When CuIn5Se4S4 in P-42m, no. 111 is calculated with r2SCAN+rVV10, the rms displacement at 298 K (Cu, c) is 0.150 Å, the rms displacement at 298 K (Cu, perpendicular to c) is 0.165 Å, the rms displacement at 298 K (In, c) is 0.120 Å, the rms displacement at 298 K (In, perpendicular to c) is 0.115 Å, the rms displacement at 298 K (Se, c) is 0.113 Å and the rms displacement at 298 K (Se, perpendicular to c) is 0.114 Å.

We ran r2SCAN + spin-orbit coupling on p-type transport in orthorhombic Ru2Ge3 (remark: The undoped crystal's own electrons and holes change the coefficient by 10 μV/K or more up to 10¹⁸ per cm³ at 600 K and up to 10¹⁹ at 900 K, and the second set's often at heavier doping and lower temperature too. Those values hang on the gap, and on giving electrons and holes the same relaxation time. In the DFT code and without spin-orbit coupling, HSE06 gives these bands a gap of 0.87 eV) and found that its Seebeck coefficient at 600 K (doping 1e+18 per cm³) is 395 μV/K, its Seebeck coefficient at 600 K (doping 1e+19 per cm³) is 237 μV/K, its Seebeck coefficient at 600 K (doping 1e+20 per cm³) is 87 μV/K and its Seebeck coefficient at 600 K (doping 1e+21 per cm³) is 44 μV/K.

We ran HSE06 + spin-orbit coupling on p-type transport in cesium copper oxide (CsCuO) in Cmcm, no. 63 and found that its Seebeck coefficient at 300 K (doping 1e+18 per cm³) is 580 μV/K, its Seebeck coefficient at 300 K (doping 1e+19 per cm³) is 384 μV/K, its Seebeck coefficient at 300 K (doping 1e+20 per cm³) is 200 μV/K and its Seebeck coefficient at 300 K (doping 1e+21 per cm³) is 74 μV/K.

We ran r2SCAN on TaMoC in P4/nmm and found that its resistivity at 300 K (a) is 31 μΩ cm and its resistivity at 300 K (c) is 40 μΩ cm.

Experimentally, AuSn (P63/mmc) has a resistivity of 11.1 μΩ cm (298 K). When δ-AuSn in P6_3/mmc, no. 194 is calculated with PBEsol + spin-orbit coupling, the resistivity at 300 K is 12.0 μΩ cm.

When NaP4N7 in C2/c, no. 15 is calculated with r2SCAN, the rms displacement along one axis at 298 K (Na) is 0.113 Å, the rms displacement along one axis at 298 K (P) is 0.054 Å and the rms displacement along one axis at 298 K (N) is 0.071 Å.

We ran r2SCAN + spin-orbit coupling on electrons as charge carriers in copper niobium oxide (Cu2Nb8O21) in C2/m, no. 12 (remark: The undoped crystal's own electrons and holes change the coefficient by 10 μV/K or more up to 10¹⁹ per cm³ at 900 K, and the second set's often at heavier doping and lower temperature too. Those values hang on the gap, and on giving electrons and holes the same relaxation time. r2SCAN usually makes a gap too narrow. HSE06 gives these bands a gap of 2.09 eV) and found that its Seebeck coefficient at 300 K (doping 1e+18 per cm³) is -656 μV/K, its Seebeck coefficient at 300 K (doping 1e+19 per cm³) is -458 μV/K, its Seebeck coefficient at 300 K (doping 1e+20 per cm³) is -262 μV/K and its Seebeck coefficient at 300 K (doping 1e+21 per cm³) is -76 μV/K.

When zinc aluminum oxide (ZnAl10O16) in R3m, no. 160 (at 300 kelvin) is calculated with r2SCAN, the lattice thermal conductivity within one 100 nm grain (a) is 13 W/(m K), the lattice thermal conductivity within one 100 nm grain (b) is 13 W/(m K) and the lattice thermal conductivity within one 100 nm grain (c) is 8.0 W/(m K).